Computed values

PBEsol run on WMoCuAl5 (space group P4/mmm), W_Mo^0 center, pure-element reservoirs, 32-atom supercell finished: defect formation enthalpy ΔHf = 0.6 eV
SevenNet-0 (machine-learned potential) run on WMo5Al2 (space group P-4m2), V_Mo^0 center (site 1 of 2), pure-element reservoirs, 32-atom supercell finished: defect formation enthalpy ΔHf = 2.0 eV
HSE06 run on Y6GaAs2Se3 (space group C2/m), V_Y^0 center (next to 2 As, 1 Ga and 3 Se), pure-element reservoirs, 36-atom supercell (remark: doubtful: it includes the strain energy of another functional's geometry) finished: defect formation enthalpy ΔHf = 3.4 eV
optB88-vdW run on Mo3Se3I (space group R-3), Mo_i^0 center, pure-element reservoirs, 28-atom supercell (remark: doubtful: it includes the strain energy of another functional's geometry) finished: defect formation enthalpy ΔHf = 1.8 eV
PET-OMat-S (machine-learned potential) run on In3GaSb4 (space group I-42m), V_Ga^0 center, pure-element reservoirs, 40-atom supercell finished: defect formation enthalpy ΔHf = 1.9 eV
LDA run on Au2Ag (space group Pnma), Ag_Au^0 center (site 2 of 2), Au-rich limit, 24-atom supercell (remark: doubtful: it includes the strain energy of another functional's geometry) finished: defect formation enthalpy ΔHf = 0.1 eV
PBEsol run on CaAgAl6 (space group P4/mmm), neutral Al vacancy (5-fold site), 32-atom cell, from the pure elements finished: defect formation enthalpy ΔHf = 0.9 eV
r²SCAN+SOC run on MgPdGa (space group P-6m2), Mg_Ga^0 center, pure-element reservoirs, 36-atom supercell finished: defect formation enthalpy ΔHf = 0.3 eV
HSE06+D3(BJ) run on HfSn3S6Se2 (space group P3m1), Sn_i^0 center, pure-element reservoirs, 36-atom supercell (remark: doubtful: it includes the strain energy of another functional's geometry) finished: defect formation enthalpy ΔHf = 0.6 eV
MACE-MPA-0 (machine-learned potential) run on Hf2MoRu (space group P4/mmm), Ru_Hf^0 center, pure-element reservoirs, 32-atom supercell finished: defect formation enthalpy ΔHf = 1.6 eV
r2SCAN run on BaAg2GaGe (space group P4/nmm), V_Ga^0 center, pure-element reservoirs, 30-atom supercell finished: defect formation enthalpy ΔHf = 0.8 eV
r²SCAN+SOC run on Sr2Ir4SnSb3 (space group P-4m2), Sb_Ir^0 center (site 3 of 3), pure-element reservoirs, 30-atom supercell (remark: doubtful: it includes the strain energy of another functional's geometry) finished: defect formation enthalpy ΔHf = 1.7 eV
r2SCAN run on Ti4Co7Ge6 (space group Im-3m), V_Ge^0 center, pure-element reservoirs, 34-atom supercell (remark: doubtful: it includes the strain energy of another functional's geometry) finished: defect formation enthalpy ΔHf = 2.7 eV
LDA run on NaLi4NBr2 (space group R-3m), V_Na^0 center, pure-element reservoirs, 32-atom supercell (remark: doubtful: it includes the strain energy of another functional's geometry) finished: defect formation enthalpy ΔHf = 1.7 eV
HSE06 run on PtNiAgAl3 (space group P3m1), V_Pt^0 center, pure-element reservoirs, 24-atom supercell (remark: doubtful: it includes the strain energy of another functional's geometry) finished: defect formation enthalpy ΔHf = 1.6 eV
WC run on HfTaC2 (space group R-3m), V_Hf^0 center, pure-element reservoirs, 28-atom supercell (remark: doubtful: it includes the strain energy of another functional's geometry) finished: defect formation enthalpy ΔHf = 6.5 eV